## TiTaCo2 (space group P4/mmm)
MS0 results
mean density of states in a window of roughly ±0.2 eV centred on E$_{F}$: 0.512 states/eV per atom
mean carrier speed at the Fermi energy: 3.395 10⁵ m/s